{"formula": "claudetite (As2O3)", "xc": "rSCAN", "remark": "doubtful: it includes the strain energy of another functional's geometry", "E_form [eV/atom]": -1.3, "measured": "formation enthalpy -313 kcal/mol for As4O6, or -1.36 eV/atom (monoclinic, 298 K)"}
{"formula": "InAlGa2O6", "sg": "Cm", "xc": "PBE", "E_form [eV/atom]": -2.0}
{"formula": "Rb12IClBr10", "sg": "C2/m", "xc": "r²SCAN", "E_form [eV/atom]": -2.0}
{"formula": "Zn2Mg3O5", "sg": "C2/m", "xc": "LDA", "remark": "doubtful: it includes the strain energy of another functional's geometry", "E_form [eV/atom]": -2.6}
{"formula": "GeSiO4", "sg": "Cmmm", "xc": "PBEsol", "E_form [eV/atom]": -2.2}
{"formula": "Si8GeC5Sn2", "sg": "Cm", "xc": "MACE-MPA-0 (machine-learned potential)", "E_form [eV/atom]": 0.4}
{"formula": "beta-Mg2P2O7", "sg": "C2/m", "xc": "PBE", "remark": "doubtful: it includes the strain energy of another functional's geometry", "E_form [eV/atom]": -2.6}
{"formula": "Sn3S4Se2", "sg": "P3m1", "xc": "PBE", "remark": "doubtful: it includes the strain energy of another functional's geometry", "E_form [eV/atom]": -0.3}
{"formula": "TmMg3", "sg": "Pm-3m", "xc": "r²SCAN", "E_form [eV/atom]": 0.0}
{"formula": "NbWTe4", "sg": "Cm", "xc": "MACE-MPA-0 (machine-learned potential)", "remark": "doubtful: it includes the strain energy of another functional's geometry", "E_form [eV/atom]": -0.3}
{"formula": "rock-salt HfC", "xc": "PBE", "remark": "doubtful: it includes the strain energy of another functional's geometry", "E_form [eV/atom]": -1.0, "measured": "formation enthalpy -209.6 kJ/mol"}
{"formula": "In5AlSe6", "case": "two-dimensional crystal", "xc": "LAK", "remark": "doubtful: it includes the strain energy of another functional's geometry", "E_form [eV/atom]": -0.7}
{"formula": "Mn2HgS3", "sg": "Imm2", "xc": "PBE", "E_form [eV/atom]": -0.4}
{"formula": "GaAl2InO6", "sg": "R3", "xc": "PBEsol", "E_form [eV/atom]": -2.4}
{"formula": "Ru2GeSi", "sg": "Pmn21", "xc": "PBEsol", "E_form [eV/atom]": -0.4}
{"formula": "Ga3As2N", "sg": "Cmc21", "xc": "r2SCAN+rVV10", "remark": "doubtful: it includes the strain energy of another functional's geometry", "E_form [eV/atom]": -0.4}
{"formula": "Zr2Hf2CN3", "sg": "P-3m1", "xc": "PBEsol", "E_form [eV/atom]": -1.7}
{"formula": "Al2Ga2SiO8", "sg": "Cm", "xc": "LDA", "remark": "doubtful: it includes the strain energy of another functional's geometry", "E_form [eV/atom]": -2.8}
{"formula": "GeSiN2O", "sg": "Cm", "xc": "LDA", "remark": "doubtful: it includes the strain energy of another functional's geometry", "E_form [eV/atom]": -1.4}
{"formula": "Bi2Cs3AsF18", "sg": "P-3", "xc": "r²SCAN", "E_form [eV/atom]": -2.5}
{"formula": "GaAl3Y2N6", "sg": "P1", "xc": "PBEsol", "E_form [eV/atom]": -1.4}
{"formula": "A-type Lu2O3", "sg": "P-3m1", "xc": "revPBE+D3", "remark": "doubtful: it includes the strain energy of another functional's geometry", "E_form [eV/atom]": -3.5, "measured": "Lu2O3 (body-centred cubic, Ia-3): formation enthalpy -3.893 eV/atom (298.15 K)"}
{"formula": "Tl3AsSe3", "sg": "R3m", "xc": "PET-MAD-S 1.6 (machine-learned potential)", "E_form [eV/atom]": -0.4}
{"formula": "Mo3WS4Se4", "sg": "R3m", "case": "sheet, 1 layer", "xc": "MACE-MPA-0+D3(BJ) (machine-learned potential)", "E_form [eV/atom]": -0.7}
{"formula": "WTa2N3", "sg": "P-62m", "xc": "PBEsol", "E_form [eV/atom]": -1.0}
{"formula": "TiHfGe2Si2", "sg": "F222", "xc": "PBE", "remark": "doubtful: it includes the strain energy of another functional's geometry", "E_form [eV/atom]": -0.4}
{"formula": "W2VSi3Ge3", "sg": "Cm", "xc": "PBEsol", "E_form [eV/atom]": -0.3}
{"formula": "CuBr2", "sg": "C2/m", "xc": "PET-OMAD-S (machine-learned potential)", "remark": "doubtful: it includes the strain energy of another functional's geometry", "E_form [eV/atom]": -0.4, "measured": "formation enthalpy -139 kJ/mol (298 K)"}
{"formula": "TaNbP2", "sg": "Pc", "xc": "r²SCAN", "E_form [eV/atom]": -1.1}
{"formula": "hexagonal LaCl3", "xc": "PET-OMAD-S+D3(BJ) (machine-learned potential)", "E_form [eV/atom]": -2.1, "measured": "formation enthalpy -2.858 eV/atom (298 K)"}
{"formula": "Si6Ge2CSn3", "sg": "Cm", "xc": "PBEsol", "E_form [eV/atom]": 0.3}
{"formula": "Ta3CP2", "sg": "R32", "xc": "PET-OMAD-S (machine-learned potential)", "E_form [eV/atom]": -0.6}